Ni3AlSi2 (P6/mmm) was studied in r²SCAN, where its shear elastic modulus equals 96 GPa and its elastic modulus (E) equals 244 GPa.
tetragonal Sc2BeC2 (#139) was studied in r²SCAN, where its heat of formation equals -0.50 eV/atom.